Calculated properties

Li2HfI6 (R-3, no. 148) | rVV10 | B_0 17 GPa
B2 RuTi | PET-OMAD-S (machine-learned potential) | B_0 206 GPa
Hf2LiIn (P4/mmm, no. 123) | DFT-PBEsol | B_0 92 GPa
MgYNO (P4/mmm, no. 123) | DFT (LDA) | B_0 169 GPa
EuAg2Zn2 (I4/mmm, no. 139) | DFT-PBEsol | B_0 68 GPa
Sc3S2 (R-3m, no. 166) | SevenNet-l3i5 (machine-learned potential) | B_0 95 GPa
TiCu5 (Cmmm) | EAM (force field) (remark: doubtful: it relaxed to a cell whose proportions differ from the given one's by over 8%) | B_0 63 GPa
MgZnCdHgSe4 (I-4, no. 82) | PET-OMat-S (machine-learned potential) | B_0 46 GPa
La2RhTe (R-3m) | DFT-PBEsol | B_0 66 GPa
BaIrGe (P4/nmm) | DFT (r2SCAN) | B_0 31 GPa
AgZnHgI5 (P1) | DFT-PBEsol | B_0 6 GPa
Hg3Zn2Se5 (R3m, no. 160) | Stillinger-Weber (force field) | B_0 58 GPa
Ni2GaAl (Fm-3m, no. 225) | DFT-PBEsol | B_0 177 GPa
Ta3Nb3Pt2 (Pmm2, no. 25) | MACE-MPA-0 (machine-learned potential) | B_0 230 GPa
Nb2RuAl3 (R-3m, no. 166) | PET-OMAD-S (machine-learned potential) | B_0 161 GPa
SnGe9 (R3m) | MACE-MPA-0 (machine-learned potential) | B_0 69 GPa